Simulation summary

At the DFT-r2SCAN level, PdF3 (R-3c) (+3.6% biaxial strain in the (10-10) plane) shows a density of states within about 0.2 eV of the Fermi energy of 0.546 states/eV per atom and an average of the two in-plane principal stresses (tension taken as positive) of 2.908 GPa. At the WC level, trigonal CoAu5Al2Bi2 (P3m1) shows a density of states within about 0.2 eV of the Fermi energy of 0.451 states/eV per atom. At the PBEsol+SOC level, hexagonal CaMnPH (P63mc) (remark: not the ground state) shows a density of states within about 0.2 eV of the Fermi energy of 0.487 states/eV per atom, a largest local magnetic moment (spin contribution) of 3.234 μB and a maximum absolute local orbital moment of 0.023 μB. At the TPSS level, gamma-MoC (P-6m2) shows a density of states within about 0.2 eV of the Fermi energy of 0.211 states/eV per atom and an average Fermi velocity of 5.539 10⁵ m/s. At the DFT-HSE06 level, rhombohedral RuCo2Si4 (R-3m) shows a density of states within about 0.2 eV of the Fermi energy of 0.296 states/eV per atom. At the DFT-r2SCAN level, tetragonal Pb2ZnSnTe4 (P4/mmm) shows a density of states within about 0.2 eV of the Fermi energy of 0.137 states/eV per atom. According to vdW-DF-cx+U+SOC, cubic GdAg2In (Fm-3m) has a density of states within about 0.2 eV of the Fermi energy of 0.353 states/eV per atom, a largest local magnetic moment (spin contribution) of 6.884 μB and a maximum absolute local orbital moment of 0.001 μB. At the DFT-PBEsol level, Au2AgSn4 (R-3m) (at 3 GPa) shows a density of states within about 0.2 eV of the Fermi energy of 0.385 states/eV per atom.